(10-10)-oriented 2H-SiC surface, 8.0 Å thick hydrogen-passivated film
functional: PET-MAD-S 1.6 (machine-learned potential)
surface energy referenced to the bulk and molecular H₂: 0.088 J/m2

Si2GeSn [P3m1], (11-20) surface, 6.2 Å film, hydrogen-capped
functional: PET-OMat-S (machine-learned potential)
surface energy referenced to the bulk and molecular H₂: 0.140 J/m2

(110)-oriented zincblende Si₀.₅Ge₀.₅ surface, 21.8 Å thick hydrogen-passivated film
functional: r²SCAN
surface energy referenced to the bulk and molecular H₂: 0.275 J/m2

(10-10)-oriented hexagonal ordered Sn₀.₅Ge₀.₅ surface [P6₃mc], 7.4 Å thick hydrogen-passivated film
functional: PET-OMat-S (machine-learned potential)
surface energy referenced to the bulk and molecular H₂: 0.302 J/m2

(111)-oriented Ge surface, 10.0 Å thick hydrogen-passivated film
functional: PBE
surface energy referenced to the bulk and molecular H₂: 0.274 J/m2

(100)-oriented orthorhombic ordered Sn₀.₅Si₀.₅ surface [Pmma], 8.6 Å thick hydrogen-passivated film
functional: PET-OMat-S (machine-learned potential)
surface energy referenced to the bulk and molecular H₂: 0.178 J/m2

(11-20)-oriented trigonal Si₃GeSn₂ surface [P3m1], 8.4 Å thick hydrogen-passivated film
functional: revPBE
remark: doubtful: it includes the strain energy of another functional's geometry
surface energy referenced to the bulk and molecular H₂: 0.155 J/m2

(100)-oriented orthorhombic GeSi₅ surface [Imm2], 7.8 Å thick hydrogen-passivated film
functional: PET-MAD-S 1.6 (machine-learned potential)
surface energy referenced to the bulk and molecular H₂: 0.265 J/m2

(11-20)-oriented trigonal ordered Sn₀.₅Ge₀.₂₅Si₀.₂₅ surface [P3m1], 8.4 Å thick hydrogen-passivated film
functional: PBEsol
surface energy referenced to the bulk and molecular H₂: 0.149 J/m2

(010)-oriented orthorhombic ordered Sn₀.₂₅Si₀.₇₅ surface [Fmm2], 9.6 Å thick hydrogen-passivated film
functional: PBE
remark: doubtful: it includes the strain energy of another functional's geometry
surface energy referenced to the bulk and molecular H₂: 0.279 J/m2

(010)-oriented orthorhombic Ge₅Si surface [Imm2], 6.1 Å thick hydrogen-passivated film
functional: PBE
surface energy referenced to the bulk and molecular H₂: 0.345 J/m2

(11-20)-oriented trigonal SnGe₄Si surface [P3m1], 4.1 Å thick hydrogen-passivated film
functional: PBE
surface energy referenced to the bulk and molecular H₂: 0.281 J/m2